## orthorhombic Ba<sub>8</sub>Sb<sub>3</sub>P [Amm2]
r2SCAN+SOC results
cell volume per atom: 41.7 Å3/atom

## monoclinic Pb<sub>2</sub>Zn<sub>2</sub>SSe<sub>3</sub> [Pm]
LDA results
remark: doubtful: it relaxed to a cell whose proportions differ from the given one's by over 8%
cell volume per atom: 22.1 Å3/atom

## orthorhombic MgHg<sub>2</sub>SSe<sub>2</sub> [Cmc2<sub>1</sub>]
PET-MAD-S 1.6 (machine-learned potential) results
cell volume per atom: 27.3 Å3/atom

## monoclinic Cd<sub>2</sub>HgZnSe<sub>4</sub> [Cm], +0.8% (001) biaxial strain
Stillinger-Weber (force field) results
cell volume per atom: 26.7 Å3/atom